First-principles data

When the (101̄0) facet of rhombohedral CuAl (R3̄m) (film thickness 4.8 Å) is calculated with DFT-PBEsol, the DOS near EF (about ±0.2 eV) is 0.459 states/eV per atom.
When a Ge dopant on a N site in trigonal Al₂NP (P3m1) (1/9 substitution) is calculated with DFT (LDA), the cell parameter a is 3.469 angstrom, the cell parameter along the c axis is 5.853 angstrom, the average distance from the dopant site to its 4 nearest neighbors is 2.364 angstrom and the volume change per atom is 3.820 %.
We ran DFT-PBEsol on the (110) facet of L21 GaZrCo₂ (film thickness 4.2 Å) and found that its surface energy γ is 1.82 J m⁻².
We ran DFT-PBE on the (010) facet of orthorhombic SnSi₅ (Imm2) (slab thickness 11.9 Å, H-passivated) and found that its electron affinity (EA) is 3.66 eV.